First-principles data

A surface W atom (bonded to H and 10 W, and to C of the adsorbate; level with the adsorbate-free surface's top heavy atom; one of 2 alike) beside the adsorbed product of the step GaMe3 → GaMe2* + Me* on bare W(110) (coverage 0.88 per nm²) was studied in PBEsol ΔSCF on r2SCAN+rVV10 geometries (remark: its lab check passed, but had no case like this; the product may have lower forms), where its W 4f7/2 core-level binding energy (CLBE, Fermi-level reference, aligned to one measured peak) equals 31.24 eV and its W 4f7/2 BE shift from the substrate signal equals -0.15 eV.